Computed values

When the reaction In(acnac)2* + F* + Hacnac(g) → In(acnac)3* + HF(g) (acnac = 4-iminopent-2-en-2-olate) at a top In atom (originally bonded to 6 F) on InF3 (01-12) (1.17 nm² supercell) is calculated with HSE06-D3(BJ)//r2SCAN+rVV10 (remark: not checked against measurements; a state may be metastable; crowded by its periodic images), the reaction energy of the ligand's uptake is 0.56 eV.

When a Ga atom (bonded to 4 O; 2.55 Å from the defect) at an O vacancy (charge +2; the missing O was bonded to 2 In and 1 Ga; nearest metals In at 1.6 Å, Ga at 2.6 Å, In at 2.6 Å, Ga at 3.1 Å and Ga at 3.6 Å) in a-InGaO (In:Ga = 1:2) is calculated with r2SCAN (remark: such values missed their lab check; a learned potential made the glass; includes a lasting rearrangement of the glass), the quadrupole coupling C_Q of ⁷¹Ga is 41.7 MHz and the field-gradient asymmetry η is 0.75.

When the reaction Rh(hfac)(CO)2* → Rh(hfac)(CO)* + CO* on Rh(111) precovered with 5.7 CO per nm² (1.57 nm² cell, hfac: hexafluoroacetylacetonate) is calculated with harmonic transition-state theory on optB88-vdW//rev-vdW-DF2 (remark: the same calculation in rev-vdW-DF2 missed its lab check on clean surfaces' barriers; may be too fast, as any rise to the separated fragments isn't counted), the log10 of the forward rate constant in s⁻¹ (200 °C) is 10.7, the log10 of the forward rate constant in s⁻¹ (300 °C) is 11.2, the log10 of the forward rate constant in s⁻¹ (400 °C) is 11.5 and the log10 of the reaction probability per collision from the gas (300 °C, if the layer doesn't block it) is 0.0.

We ran PBEsol on HSE06 geometries on carbon replacing nitrogen next to magnesium replacing aluminum in AlN (aluminium nitride) (charge -1, spin 1/2, about C3v symmetry, nucleus: Al with 4 N at 1.86 to 1.91 Å, 4.92 Å from the atom with the most spin, mean of 3 alike) and found that its quadrupole coupling eQVzz/h of ²⁷Al is -1.82 MHz and its net spin on the atom (in its Voronoi cell) is 0.002 electrons.

We ran r2SCAN+rVV10 on an N atom (bonded to 2 C and Si) of intact adsorbed SiMe2(NMe2)2 on hydroxylated anatase TiO2(001) surface (4.7 terminal OH/nm²) (adsorbed at a surface density of 0.78 × 10¹⁴ per cm²) (remark: the real surface's full reconstruction is left out; at best metastable, as a reacted form is lower) and found that its bond length N-C is 1.45 Å, its bond length N-Si is 1.72 Å and its height above the adsorbate-free surface's top heavy atom is 3.6 Å.

We ran RPBE + harmonic transition-state theory on rescaled r2SCAN geometries and vibrations on S migration by the interstitial mechanism in AuAl2 (space group Fm-3m) (at rest S takes a site of Au and pushes that atom out, under 1 bar of S2, as if the solution stayed dilute and no compound formed) (remark: not checked against measurements; the lowest interstitial has a host atom off its site, which may take a high barrier to reach; in the undisturbed crystal it would dissolve less, bind to vacancies more strongly and perhaps move faster) and found that its log10 of the permeability in atoms/(m s) (100 °C) is -8.2, its log10 of the permeability in atoms/(m s) (400 °C) is 3.8 and its log10 of the permeability in atoms/(m s) (800 °C) is 9.5.

When the reaction O-H* + O-InMe2* → (O)2InMe* + CH4 (later ligand exchange; following O-H* + InMe3 → O-InMe2* + CH4; the grafted In is bonded to one O and one OH of the surface) on hydroxylated monoclinic HfO2(-111) surface bearing 2.3 terminal OH and 2.3 bridging OH per nm² (cell area 1.31 nm²) is calculated with r2SCAN+rVV10 (remark: not checked against measurements), the reaction energy (to the separated products) is 0.59 eV, the reaction energy (to the adsorbed products, before desorption) is 0.34 eV and the desorption energy of the gaseous product is 0.25 eV.

When an O atom (bonded to 4 Zn; 2.76 Å from the defect) at interstitial H (charge -1; as H on metal; nearest metals Zn at 1.7 Å, Ga at 1.8 Å, Zn at 2.2 Å, Zn at 3.0 Å and Zn at 3.1 Å) in a-GaZnO (Ga:Zn = 1:5) is calculated with LAK on r2SCAN geometries (remark: such values missed their lab check; a learned potential made the glass; usually not the lowest form at this charge), the quadrupole coupling C_Q of ¹⁷O is -2.03 MHz.